DFT results

We ran r2SCAN+rVV10 on Cu3VS4(110) (P-43m)/MgSiN2(010) (Pna21) and found that its ideal work of separation is 0.81 J m⁻² and its interfacial dipole is 2.30 eV.